the bismuth manganese sulfide Bi4MnS7 [C2/m] was studied in DFT (r2SCAN), where its distance to the next valence band of its spin equals 0.34 eV.
Within DFT (r2SCAN), the zirconium ruthenium antimonide Zr5RuSb2 [I4/mcm] is found to have a states at the Fermi level of 0.96 per eV per atom.